Simulation summary

At the hybrid DFT (HSE06) level, rubidium gold iodide (Rb2AuI4) in No. 123 shows a calculated VBM–CBM gap of 0.9 eV.